Calculated properties

[r2SCAN+rVV10] Sn3GeS3Se5 in P3m1, In substituting for Sn (site 2 of 3), 1 in 12: substitution energy E_sub = 0.36 eV
[optB88-vdW] Hf5TiN5 in C2/m, #12, (1 0 0) slab, 4.7-Å-thick slab: theoretical Eg = 0.00 eV